Calculated properties

[MS-PBEl] ordered BaTe0.25Se0.75 in Im-3m, #229: computed bandgap energy = 1.52 eV
[hybrid DFT (HSE06)] WSb2S in C2/m, #12: computed bandgap energy = 0.00 eV
[DFT (r2SCAN)] Cu5Pt6As(001) surface in Immm, #71, 5.9 Å film (remark: doubtful): D(E) averaged from about 0.2 eV below to about 0.2 eV above E_F = 0.503 states/eV per atom
[DFT (PBEsol)] Al8Mn5 in R3m, #160, Fe(Al) center (next to 9 Al and 3 Mn), 1 in 16: energy of substitution = -1.51 eV
[PET-MAD-S 1.6 (machine-learned potential)] CuAuRh2Sc4(10-10) surface in R-3m, #166, 5.3 Å film: surface energy γ = 1.58 J m-2
[r²SCAN+rVV10] InSiTe3, 2D sheet: E_vac − E_VBM = 5.50 eV
[DD-r²SCANH] SnHfMg2O6 in R3, #146, neutral v(Sn) center, 40-atom cell: computed largest gap near E_F = 2.431 eV, computed E_gap (HOMO-LUMO) = 0.000 eV, net spin magnetisation per cell = 4 μ_B, highest spin moment of any atom = 0.807 μ_B
[HSE12] PtSn2S6, neutral Sn(S) center (next to 3 Sn) in a sheet, 27-atom cell: computed largest gap near E_F = 1.134 eV, computed E_gap (HOMO-LUMO) = 1.134 eV